DFT results

formula, case, method, remark, result
amorphous In-Zn oxide (In:Zn = 1:2), "Zn atom (bonded to 4 O at 1.95 to 2.14 Å), defect-free, quenched sample 7", DFT (r2SCAN), such values missed their lab check; a learned potential made the glass, quadrupole coupling C_Q of ⁶⁷Zn 23.8 MHz; field-gradient asymmetry η 0.38
amorphous In-Zn oxide (In:Zn = 1:5), "Zn atom (bonded to 4 O; 3.29 Å from the defect) at an O vacancy holding two H (charge +2; as one H on metal and a hydroxyl; the missing O was bonded to 2 In and 2 Zn; nearest metals Zn at 1.8 Å, In at 2.4 Å, In at 2.4 Å, Zn at 2.8 Å and Zn at 3.6 Å)", LAK on r2SCAN geometries, such values missed their lab check; a learned potential made the glass, quadrupole coupling C_Q of ⁶⁷Zn -19.4 MHz
a-Ga-Zn-O (cation ratio Ga:Zn = 1:5), "Zn atom (bonded to 4 O; 3.81 Å from the defect) at an O vacancy holding one H (charge -1; as H on metal; the missing O was bonded to 4 Zn; nearest metals Zn at 1.6 Å, Zn at 1.7 Å, Zn at 1.7 Å, Zn at 2.2 Å and Zn at 3.5 Å)", HSE06 on r2SCAN geometries, "such values missed their lab check; a learned potential made the glass; metals trap two of the electrons, and in HSE06 such forms are almost never as stable as charge +1", quadrupole coupling C_Q of ⁶⁷Zn -34.5 MHz
a-Ga-Zn-O (cation ratio Ga:Zn = 1:2), "Zn atom (bonded to 4 O at 1.91 to 2.03 Å), melt-quench model no. 6, without defects", DFT (r2SCAN), "such values missed their lab check; a learned potential made the glass; the sign means little, as η is near 1", quadrupole coupling C_Q of ⁶⁷Zn -16.5 MHz; field-gradient asymmetry η 0.99